Computed values

When the protonolysis reaction TaF₅(g) + CH₃SH(g) → Ta(CH₃S)F₄(g) + HF(g) is calculated with ωB97X-D3(BJ), the R_Ta–F (reacting bond in reactant 1) is 1.85 Å, the Mayer bond order in reactant 1 of the Ta–F bond involved in the reaction is 1.07, the Hirshfeld atomic charge on tantalum in reactant 1 is 1.04 e, the H–S bond length (reacting bond, second reactant) is 1.34 Å and the Mayer bond order in reactant 2 of the H–S bond involved in the reaction is 0.98.